Simulation summary

Calculations on the electron-induced heterolytic cleavage CoF₂ → CoF⁺ + F⁻ in the gas phase with PBE0-D3(BJ)//ωB97X-D3(BJ) (remark: not checked against measurements) yield a minimum energy thermochemically required for the reaction at 0 K of 10.70 eV.
Calculations on the reaction Hf(OtBu)4 → Hf(OtBu)3* + OtBu* (Hf(OtBu)4 = tetrakis(tert-butoxo)hafnium) at a full inhibitor layer of aniline (bound by aniline → C6H6N* + ½ H2; 1.9 per nm²), less one molecule per cell, on clean ruthenium (0001) surface (1.57 nm² periodic slab model) with r²SCAN+rVV10 yield a Hf–O distance of the forming or breaking bond in the activated complex of 3.03 Å and an O–Ru distance of the forming or breaking bond in the activated complex of 2.14 Å.
With B2GP-PLYP-D3(BJ)//ωB97X-D3(BJ), we obtain for the gas-phase dissociative electron attachment e⁻ + Co(CO)2(NO)(CNMe) → Co(CO)2(CNMe)⁻ + NO (CNMe: methyl isocyanide) (remark: not checked against measurements; the double hybrid and the other functionals disagree) a minimum energy thermochemically required for the reaction at 0 K of -2.22 eV.
Calculations on a Zn atom (bonded to 4 O; 3.44 Å from the defect) at interstitial H (charge -1; as H on metal; nearest metals Zn at 1.6 Å, Zn at 1.7 Å, In at 3.3 Å, Zn at 3.4 Å and Zn at 3.4 Å) in amorphous InGaZnO4 of low density (5.24 g/cm³) with LAK on r²SCAN geometries (remark: such values missed their lab check; a learned potential made the glass; usually not the lowest form at this charge) yield a ⁶⁷Zn quadrupole coupling C_Q (eQV_zz/h) of -18.4 MHz.
With r²SCAN-D4//ωB97X-D3(BJ), we obtain for the protonolysis reaction SiH(CH₃)₃(g) + CH₃OH(g) → Si(CH₃)₃(OCH₃)(g) + H₂(g) (remark: the same calculation in ωB97M-V missed its lab check on activation energies) a H(TS) − H(separated reactants) at 298 K on the singlet (S = 0) surface of 126.4 kJ mol⁻¹.
Calculations on the gas-phase reaction CoI2 + H2 → CoHI + HI with PBE0-D3(BJ) (remark: not checked against measurements; the saddle lies below the separated products; spin-orbit coupling is treated only roughly; oxidative addition wasn't searched) yield a one-step barrier height in enthalpy at 298 K with respect to the free reactants of 133.1 kJ mol⁻¹ and a S(TS) − ΣS(separated reactants) at 298 K and 1 bar, one step of -77 J/(mol K).
With HSE06 ΔSCF on r²SCAN+rVV10 geometries, we obtain for an O atom (in O2; bonded to O, and to C of the surface; accepting an H bond from O) of reacted O2 (turned into CH3O2 (with CH3 from the slab, on Si)) on α-cristobalite SiO₂(101) surface with 2.4 OSi(CH3)3 and 2.4 OH groups per nm² (adsorption density 0.61 nm⁻²) (remark: not checked against measurements; one of several forms of this termination; other products may be lower; less sure, as electrons probably drifted into a level that the hole pulls down) an O 1s CLS relative to O coordinated to 2 H in an isolated H₂O molecule of -0.82 eV.
With DFT-PBEsol, we obtain for a N monovacancy complexed with N-site As in c-BN (lowest-energy state along the hop path) (remark: not checked against measurements) a lowest eigenvalue of the elastic dipole tensor in charge state +1, with the Fermi level at the VBM (positive for lattice expansion) of 12.6 eV, a middle principal elastic dipole moment at charge +1, Fermi level at VBM (sign convention: positive expands the crystal) of 33.4 eV and a P_1 in the +1 charge state for E_F = E_v (elastic dipole principal values ordered P_1 ≥ P_2 ≥ P_3, positive for dilatation of the crystal) of 35.4 eV.
With optB88-vdW//rev-vdW-DF2, we obtain for the decomposition of surface-bound CH₃CH₂CH₂CH to surface-bound CH₃CH₂CH₂C and hydrogen adatom on Ir(211) (remark: the same calculation in rev-vdW-DF2 missed its lab check) a barrier height from the adsorbed reactant to the transition state of 0.39 eV.
With r²SCAN+rVV10, we obtain for an O atom (bonded to 3 W of the surface) of reacted NO (split into N (on W) and O (on W)) on bare W(110) (coverage 0.88 per nm²) (remark: other products may be lower) a shortest adsorbate–surface O–W distance of 2.04 Å, an O-W bond length to surface (max) of 2.08 Å and a perpendicular height above the outermost heavy atom of the adsorbate-free substrate of 1.2 Å.
Calculations on a surface C atom (bonded to 4 Si; 1.5 Å below the surface's top heavy atom; one of 8 alike) of bare 4H-SiC(11-20) with r²SCAN on r²SCAN+rVV10 geometries yield a Bader effective charge of carbon in the ground state of -2.72 e and a final-state partial charge on C from Bader analysis, including the charge of the core hole of -2.37 e.
With PBE0-D3(BJ) on r²SCAN+rVV10 geometries, we obtain for the reaction Si-OH + HF → Si-F + H2O of one molecule with one Si-OH bond in amorphous SiO₂ with one OH group per six Si atoms (Si₃₆O₇₅H₆ model) (for a representative 1.61 Å bond between the Si under attack (bound to 4 O) and the leaving-group O (bound to 1 H and 1 Si, bond angle 124°)) (remark: not checked against measurements; the glass is a bond-switching model) an initial-state energy (molecule next to the bond) referenced to the free gas and the bare glass of -0.55 eV.
With ωB97M-V//ωB97X-D3(BJ), we obtain for MgCl⁺ formation from gas-phase MgFCl (e⁻ + MgFCl → MgCl⁺ + F + 2e⁻) (remark: not checked against measurements) a minimum energy thermochemically required for the reaction at 0 K of 13.62 eV.
Calculations on Mnᵢ diffusion in TaC [Fm3̄m] with PBEsol on r²SCAN geometries (remark: not checked against measurements) yield an E_m (3D) of 1.63 eV and a transition-state solution energy of Mn, highest saddle, vs. elemental bulk Mn of 7.56 eV.
With r²SCAN on r²SCAN+rVV10 geometries, we obtain for a C atom (bonded to H, N and C; one of 2 alike) of intact adsorbed pyridine on clean (110) surface of GaAs (adsorption density 0.74 nm⁻²) (remark: less sure, as electrons probably drifted into a level that the hole pulls down) a final-state partial charge on C from Bader analysis, including the charge of the core hole of -0.70 e and an extra electrons in the adsorbate's Bader volumes with the core hole relative to the ground state (overestimate of charge transfer) of 0.39.
Calculations on H₃O⁺-promoted hydrolysis of the Si–O bond of the SiGe oxide model cluster Si(OH)₃-OGe(OH)₃ in water (plus 3 explicit H2O, etchant conc. 1 M, proceeding associatively) with ωB97M-V/SMD//B3LYP-D4 (remark: this method missed its lab check; probably too high, as the hydronium must stay beside the bond) yield a Gibbs free energy of the reactant complex relative to the separated reactants at 25 °C of 24.0 kJ mol⁻¹, a Gibbs free energy of the first transition state (Si-O bond formation and H transfer) relative to the separated reactants at 25 °C of 77.4 kJ mol⁻¹, a Gibbs free energy at 25 °C of adduct intermediate Int1 referenced to the infinitely separated reactants of 76.2 kJ mol⁻¹, a Gibbs free energy of the second intermediate (adduct) relative to the separated reactants at 25 °C of 83.0 kJ mol⁻¹ and a relative free energy of the product complex (PC) at 25 °C, with the sum of the isolated reactants set to zero of 40.1 kJ mol⁻¹.
Calculations on FeB-type TiSi [Pnma] with RPBE (remark: not checked against measurements) yield a Fermi surface area (both spin channels included) of 9.80 Å⁻², an average carrier speed at the Fermi level of 3.58 ×10⁵ m/s and a DOS at E_F of 0.267 states/(eV atom).
With r²SCAN+rVV10//rev-vdW-DF2, we obtain for Mn(CO)₅Br(s) (molecular crystal, SG Pnma, 4 f.u./primitive cell) (remark: the same calculation in rev-vdW-DF2 missed its lab check on differences between like compounds) a static sublimation energy without vibrational contributions of 91.4 kJ mol⁻¹ and a latent heat of sublimation at 298 K of 86.6 kJ mol⁻¹.
Calculations on an O atom (neighbours Ga at 1.87 Å (which has 4 O), Ga at 1.97 Å (5 O), In at 2.11 Å (3 O); 3.3 Å from the defect) at an O vacancy holding one H (charge 0; as H on metal; the missing O was bonded to 3 Ga; nearest metals Ga at 1.8 Å, In at 2.0 Å, Ga at 2.7 Å, Ga at 3.3 Å and Ga at 3.4 Å) in amorphous indium-gallium oxide (1:1 In:Ga) with DFT-r2SCAN (remark: a learned potential made the glass; this form is never the stable one in HSE06) yield a s-orbital spin population in the atom's PAW sphere of 0.002 electrons and a p-orbital spin population in the atom's PAW sphere of 0.059 electrons.
Calculations on the reaction Ni(cyclo[CCHCHCHCH])(Cp)* → Ni(Cp)* + cyclo[CCHCHCHCH]* on Ni/Si-terminated NiSi(111) with r²SCAN+rVV10//rev-vdW-DF2 (remark: this method puts whole depositions too far uphill) yield a reaction energy for separately adsorbed reactants and products of -0.65 eV.
Calculations on an O atom (bonded to 2 Si at 1.61 to 1.62 Å with an angle of 122°; 3.3 Å from the defect's centre; 0.5 Å into the amorphous SiO2 from the interface) at a Si dangling bond (backed by three Si, a centre of the Pb family) (charge 0; spin moment 1 μB; 2.2 Å into the Si from the interface) in a stack of SiO2 on Si(110) (model 2) with HSE06 ΔSCF (remark: atoms' shifts narrowly missed their lab check; one small model of the interface; the mean of any spin-split line) yield an O 1s BE shift (reference: mean peak position inside the amorphous SiO₂, defect absent) of -1.06 eV.
Calculations on the vapor-phase ligand metathesis of MoI₄ with AlCl₃ giving MoClI₃ and AlCl₂I with ωB97X-D3(BJ) yield an entropy of reaction at 298 K and 1 bar of 26.4 J/(mol K) and a ΔZPE_rxn of -0.1 kJ mol⁻¹.
Calculations on polar orthorhombic (Pca21) HfO2 with Sc on 6.25% of the cation sites and compensating vacancies on 1.56% of the O sites ((111) film at 0% biaxial strain, one quasi-random Hf30Sc2O63 cell) with r²SCAN+rVV10 yield a unit-cell volume per cation site of 33.14 Å³, a d_polar, anion average, referenced to fluorite sites of 0.273 Å and a σ_in-plane, mean (+ tensile, − compressive) of 0.1 GPa.
Calculations on Cl substituting for Mo at the coincidence interface of tetragonal MoSi2(110) with Ti-terminated TiN(111) (one solute atom per 0.71 nm², matched at 4:9 surface cells, rotated by 0.1°, TiN strained by 0.9% and 0.6%) with DFT-r2SCAN (remark: this method missed its lab check; an idealized interface, with no sites tried inside the TiN; the conductor would break within itself first) yield a Δ(2γ_int) per solute atom in the Rice-Wang model, solute on the TiN fracture surface (negative = embrittling) of -5.33 eV and a segregation-induced change in W_sep per unit area (solute staying on the TiN fracture surface) of -1.21 J/m².
With DFT-r2SCAN, we obtain for a single N atom inserted into amorphous W₂N (averaged over cells) (remark: not checked against measurements; the glass itself settled at a saddle, which makes this unsure; leaves out a cell with no converged saddle; exchange with the host's own atoms wasn't searched, and may be easier; a learned potential made the glass) a zero-point correction to the activation energy of permeation (from N2 gas) of 0.00 eV.
With r²SCAN on r²SCAN+rVV10 geometries, we obtain for the reaction Si-H + H2S → Si-SH + H2 of one molecule with one Si-H bond in amorphous SiCN:H with a hydrogen content of 39 at.% (simulation cell Si₃₆N₂₂C₂₈H₅₄) (reaction at Si having 1 Si–H, 1 Si–N and 2 Si–C bonds, cleaving a representative 1.5 Å bond to H that is coordinated to 1 Si) (remark: the same calculation in r2SCAN+rVV10 missed its lab check on reaction energies; the glass is a bond-switching model) a reaction energy (relative to the gas-phase molecule and pristine glass, by-product in the gas phase, negative if exothermic) of -0.41 eV.
Calculations on Ga-site Nb in beta-Ga₂O₃ (octahedrally coordinated Ga site, q = +2, defect density 1e20 cm⁻³, without phonon-carrier scattering) with PBEsol (partly with r²SCAN force constants) + T-matrix and Boltzmann transport (remark: the same calculation in r2SCAN missed its lab check on dopants that give free carriers; the defect's scattering is probably a little low) yield a mode-averaged phonon-defect scattering rate at ν = 1.5 THz of 5.0 ns⁻¹, a mode-averaged phonon-defect scattering rate at ν = 2 THz of 34 ns⁻¹, a mode-averaged phonon-defect scattering rate at ν = 3 THz of 130 ns⁻¹, a mode-averaged phonon-defect scattering rate at ν = 4 THz of 88 ns⁻¹ and a mode-averaged phonon-defect scattering rate at ν = 6 THz of 79 ns⁻¹.
Calculations on a substitutional Co dopant in Ti [P6₃/mmc] with optB86b-vdW on r²SCAN geometries yield a Co site moment, m(Co) of 0.28 Bohr magnetons.
Calculations on the ligand transfer O* + SF4 → O-SF3* + F*, which hands F to a top Mo atom (originally bonded to 6 O) on clean (010) facet of α-MoO₃ (in-plane supercell area: 1.29 nm2) with transition-state theory on rev-vdW-DF2//r²SCAN+rVV10 (remark: not checked against measurements; a lower path may exist; the slab may be too thin) yield a log10 of the pseudo-first-order rate constant in s⁻¹ per free site, from the gas at 1 Torr and 150 °C of -5.6, a log10 of the pseudo-first-order rate constant in s⁻¹ per free site, from the gas at 1 Torr and 250 °C of -4.4, a log10 of the pseudo-first-order rate constant in s⁻¹ per free site, from the gas at 1 Torr and 350 °C of -3.6, a log10(k/s⁻¹) from the adsorbed state at 150 °C of 3.4, a log10(k/s⁻¹) from the adsorbed state at 250 °C of 5.0 and a log10(k/s⁻¹) from the adsorbed state at 350 °C of 6.0.
With r²SCAN-D4/SMD//B3LYP-D4, we obtain for joint attack of aqueous HF and H₃O⁺ on cluster-modeled low-k organosilicate (Si(CH₃)₂(OH)-OSiH₃) with Si-O bond rupture (reactants plus 3 explicit H2O, preformed etchant complex conc. 1 M, direct non-adduct route) (remark: this method missed its lab check) a Gibbs free energy of the reactant complex relative to the separated reactants at 25 °C of 21.1 kJ mol⁻¹, a transition-state free energy at 25 °C for silicon–fluorine bond formation, silicon–oxygen bond cleavage and 3 hydrogen transfers, referenced to infinitely separated reactants of 79.8 kJ mol⁻¹ and a relative free energy of the product complex (PC) at 25 °C, with the sum of the isolated reactants set to zero of 10.9 kJ mol⁻¹.
Calculations on the Mo(111) surface reaction step MoO₂Cl₂(s) + BH₂(s) → MoO₂Cl(s) + BH₂Cl(s), with (s) denoting an adsorbed surface species with rev-vdW-DF2 (remark: the saddle has no imaginary mode on a rigid slab; the barrier may be too low, as DFT didn't follow the whole path; the saddle is mainly another motion than the bond's breaking) yield a d(Mo–Cl) at the transition state for the bond being cleaved of 3.68 Å, a Cl···B distance in the TS geometry (bond making) of 1.93 Å, a Q_ads^TS (Bader, net) of -2.50 e and a ΔZPE‡ (forward) of -0.03 eV.
With RPBE//PBE0-D3(BJ), we obtain for the gas-phase reaction Al(N(CH3)2)2F → AlH(N(CH3)2)F + CH3NCH2 (remark: the same calculation in ωB97M-V missed its lab check on main-group barriers) a ΔH‡(298 K), single step of 154.1 kJ mol⁻¹.